DFT results

| Crystal | Space group | Theory | Remark | Formation energy [eV per atom] | measured |
|---|---|---|---|---|---|
| Zr3Co3ZnHg2 | Amm2, #38 | r2SCAN | doubtful | -0.17 | - |
| CrMoFe | Cmmm, #65 | r2SCAN | doubtful | 0.20 | - |
| Zr2MoRh | Fm-3m, #225 | r2SCAN-L | doubtful: it includes the strain energy of another functional's geometry | -0.42 | - |
| Zr2Ti3Ni2 | C2/m, #12 | LDA | doubtful: it includes the strain energy of another functional's geometry | -0.21 | - |
| NbO2 | Cmcm | optB88-vdW | doubtful: it includes the strain energy of another functional's geometry | -2.67 | NbO2 (tetragonal, I41/a): formation enthalpy = -807 kJ/mol (298 K) |
| YPd2Zn4 | P42/mnm, #136 | r2SCAN+D3(BJ)-ATM | - | -0.56 | - |
| Sn2AsTe | R-3m, #166 | r2SCAN | - | -0.12 | - |
| Ta4Nb5 | P-3m1 | HSE06 | doubtful: it includes the strain energy of another functional's geometry | 0.00 | - |
| MgLa2P2 | P4/mbm, #127 | r2SCAN | - | -1.34 | - |
| KAu2AsO4 | I-42m, #121 | SCAN | doubtful: it includes the strain energy of another functional's geometry | -0.81 | - |
| MgSnP | P4/nmm, #129 | r2SCAN+SOC | doubtful: it includes the strain energy of another functional's geometry | -0.37 | - |
| NaZnCdInS4 | Cm, #8 | PBEsol | - | -0.72 | - |